First-principles data

[r²SCAN] Si vacancy with added 4 H near the interface of SiO2 on the polar faces of 4H-SiC, 0.7 Å into the 4H-SiC from interface 1, the Si face, (0001), of 4H-SiC against SiO2 (remark: one site in one model; shallow levels aren't counted): lowest-energy charge state throughout the 4H-SiC gap = 0.00 e